| Formula | System | Functional | Remark | Electric quadrupole coupling constant C_Q of the O-17 nucleus [MHz] |
|---|---|---|---|---|
| amorphous InGaZnO4 | O atom (bonded to 1 Ga and 3 Zn; 2.99 Å from the defect) at interstitial H (charge +1; as a hydroxyl; nearest metals Zn at 2.3 Å, Zn at 2.3 Å, Zn at 2.6 Å, Zn at 2.6 Å and In at 2.8 Å) | LAK on r2SCAN geometries | such values missed their lab check; a learned potential made the glass | 1.67 |